Simulation summary

crystal	space group	case	theory	remark	result
bare Mo(110)	-	surface Mo atom (bonded to 10 Mo, and to 2 C and O of the adsorbate; 0.3 Å above the adsorbate-free surface's top heavy atom) beside the adsorbed product of the step W(CO)5* → W(CO)4* + CO* (earlier: W(CO)6 dissociates at its bond to CO), coverage 0.89 per nm²	r2SCAN+rVV10	the product may have lower forms	shortest Mo–Mo bond 2.65 Å; max. Mo-Mo bond distance 3.30 Å; shortest Mo(surface)–C(adsorbate) bond length 1.93 Å; maximum bond length r_max(Mo–C_ads) 2.18 Å; Mo(surface)-O(adsorbate) bond distance 2.38 Å
gas-phase ion-pair formation e⁻ + BHMe → BMe⁺ + H⁻ + e⁻	-	-	CCSD(T)//ωB97X-D3(BJ)	not checked against measurements	0 K thermochemical limit for the reaction 11.18 eV
TaNi2TeSe	Pnma	r2SCAN structure, axes b < a < c	LAK	without dispersion, so weakly bound layers or chains may lie too far apart	v_F (Fermi-surface average) 3.73 ×10⁵ m/s
titanium-doped ZrO2 in the polar Pca2_1 phase, Ti on 18.8% of cation sites	-	unstressed, one Zr26Ti6O64 special quasi-random structure, single-domain, long axis labelled 1, positive 3 along the polarization relative to the fluorite parent phase	HSE06 hybrid DFT	not checked against measurements; functionals disagree widely	e33 -2.20 C/m²
diamond cubic Si	Fd-3m	boron-aluminum pair (B_Si–Al_Si), charge -1, spin 1/2, about C3v symmetry, nucleus: Si with 3 Si at 2.34 to 2.37 Å and 1 Al at 2.46 Å, 3.99 Å from the atom with the most spin, mean of 3 alike	r2SCAN on HSE06 geometries	probably depends on the cell's size	local spin population from Voronoi analysis 0.015 electrons
Ru(0001), with a full layer of H in fcc hollows	-	C atom (bonded to 2 C, and to 2 Ru of the surface) of intact adsorbed 3-hexyne, coverage 0.99 per nm²	PBEsol ΔSCF on r2SCAN+rVV10 geometries	its lab check passed, but had no case like this; at best metastable, as a reacted form is lower; a bond of the surface opens	BE(C 1s) relative to the Fermi edge with single-line experimental calibration 283.98 eV
aqueous Ge–Ge hydrolysis of the germanium model cluster Ge(GeH3)2F–GeH3	-	3 additional explicit water molecules, pure water, direct pathway without an adduct, not the lowest path found	r2SCAN-D4/SMD//B3LYP-D4	this method missed its lab check; ωB97M-V's barriers for Ge and SiGe are far above those from measured etch rates	largest free energy barrier at 25 °C measured from the reactants or any preceding minimum 142.8 kJ/mol
amorphous phase of SiO2	-	reaction Si-O + HF → Si-F + H-O of one molecule with one Si-O bond, attack on Si bonded to 4 O, cleaving one typical 1.62 Å bond to O that bridges 2 Si at 128°	PBE0-D3(BJ) on r2SCAN+rVV10 geometries	the same calculation in r2SCAN+rVV10 missed its lab check on reaction energies; a learned potential made the glass	energy of reaction from the separated gas molecule and glass, negative when energetically favored 0.40 eV